Q: What does PBE give for rhombohedral cadmium manganese titanium oxide CdMnTi2O6 in R3?
A: The me* is 2.22 m_0.